Computed values

monoclinic WIrRu₂O₈ (P2/m) was studied in DFT (PBEsol), where its calculated band gap Eg equals 0.00 eV.